Formula & Space group & Theory & Net magnetic moment [μB per atom] \\
\hline
Ca5CrN5 & Pbcm & r2SCAN & 0.00 \\
Fr$_4$VS$_4$ & P4$_2$/nmc & r2SCAN+rVV10 & 0.11 \\
Ca$_2$GaIrO$_6$ & P2$_1$/c & r2SCAN & 0.00 \\